First-principles data

Within DD-PBE0 on HSE06 geometries, Os on Ti's site in rutile TiO2 (P42/mnm) (charge +2, spin 1, about C2h symmetry, nucleus: Ti with 6 O at 1.90 to 2.10 Å, 3.65 Å from the atom with the most spin, mean of 2 alike) (remark: not checked against measurements; the sign means little, as η is near 1) is found to have a ⁴⁷Ti quadrupolar coupling constant of -22.3 MHz.